When a hafnium vacancy defect in monoclinic HfO₂ (net spin 1 μB at charge +1 and 0 μB at charge 0) is calculated with DD-r²SCAN + one-dimensional multiphonon theory with HSE06 coupling (remark: the same atoms are lower as another defect; the carrier changes its orbital on the way; the host also self-traps holes; from an extrapolated curve; such values missed their lab check badly, and real capture can be far faster), the direct multiphonon hole capture cross-section at room temperature, charge state 0 is 7.1e-15 cm².